First-principles data

crystal	space group	case	experiment	method	remark	result
ordered Mg₀.₇₅Zn₀.₂₅O	R3̄m, #166	-	-	HSEsol	-	calculated band gap 5.06 eV
HfSnSe₃Te	P3m1, #156	-	-	r2SCAN	-	density of states within about 0.4 eV of the Fermi level 0.106 states/eV per atom
molybdenum (Mo)	Im3̄m, #229	(110) face, 11.2 Å thick layer	Mo (Im-3m): mean surface energy = 1.96 J/m² (solid at melting point)	WC	doubtful: it includes the strain energy of another functional's geometry	surface energy 3.13 J/m²
D019 Ti₃Sn	-	(0001) face, 7.0 Å thick layer	-	PBEsol	-	mean distance to the nearest neighbour 2.836 Å; distance between the film's outermost nuclei 5.187 Å; shortest distance between two atoms 2.814 Å
rhombohedral elemental bismuth	-	neutral H interstitial (Hᵢ), 32-site supercell	-	PBE	-	largest shift of a host atom 0.239 Å
PbSnS₂	R3̄m, #166	-	-	PBE	-	formation energy -0.47 eV per atom
In₂GaAsSb₂	Imm2, #44	-	-	PBE	-	volume 31.7 Å³ per atom
RuIr	R3̄m, #166	(112̄0) face, 8.1 Å thick layer	-	PBE	-	density of states within about 0.2 eV of the Fermi level 1.347 states/eV per atom
InAlSeTe	-	2D sheet	-	PW91	doubtful	electron affinity 4.45 eV
diiron trioxide (Fe₂O₃)	R3̄c, #167	-	Fe2O3 (hematite, R-3c): ordered moment = 4.9 μB (for Fe, bulk)	PBEsol	-	density of states within about 0.2 eV of the Fermi level 0.778 states/eV per atom; spin polarisation near the Fermi level -99.05 %; largest spin moment on one atom 0.854 μB
ordered Sc₀.₅Al₀.₅N	P4/mmm, #123	-	-	HSE06	-	calculated band gap 1.82 eV
zirconium (Zr)	-	(112̄0)-oriented film, ~8 Å thick, outermost Zr replaced by Nb	-	PBEsol	-	density of states within about 0.2 eV of the Fermi level 1.400 states/eV per atom
CuO	P42/mmc	(101) surface, 7.7 Å film	-	WC	doubtful: it includes the strain energy of another functional's geometry	surface energy 0.80 J/m²
Cd2STe	R3m	(11-20) surface, 8.9 Å film	-	PBE0@PBE	-	electron affinity 3.67 eV
cubic palladium diselenide	-	neutral Pd vacancy (VPd), 24-site supercell	-	PBE	-	density of states within about 0.4 eV of the Fermi level 0.577 states/eV per atom
HfZr₂Se₆	R3̄, #148	2D sheet, 2-layer	-	PBE+D3(BJ)	-	cleavage energy 0.46 J/m²
Hf4CN3	Pm-3m	-	-	PET-OMAD-S (machine-learned potential)	-	volume 11.6 Å³ per atom
AgInSn	Cm, #8	(010) face, 10.6 Å thick layer	-	PBE	-	mean distance to the nearest neighbour 3.000 Å; distance between the film's outermost nuclei 9.354 Å; shortest distance between two atoms 2.844 Å
dolomite-type MgB₂SnO₆	-	-	-	HSEsol	-	calculated widest gap near the Fermi level 5.720 eV; calculated gap between filled and empty levels 5.720 eV
NbWMo	Fmm2, #42	(010) face, 4.6 Å thick layer	-	PBE	-	density of states within about 0.2 eV of the Fermi level 1.085 states/eV per atom
TiSSe	P3m1, #156	2D sheet, 1L	-	SevenNet-0 (machine-learned potential)	doubtful: it includes the strain energy of another functional's geometry	formation energy -1.22 eV per atom
Ti4Ni4SiGe3	Pm	-	-	RPBE	-	density of states within about 0.4 eV of the Fermi level 0.568 states/eV per atom
aluminium trichloride (AlCl₃)	C2/m, #12	2D sheet, 1L	-	r2SCAN+D3(BJ)	-	mean distance to the nearest neighbour 2.324 Å; height between the outermost atoms 2.653 Å; lattice constant a 5.934 Å
BeMgO2	P3m1	(11-20) surface, 9.1 Å film	-	HSE06@PBE	-	calculated smallest direct gap 5.103 eV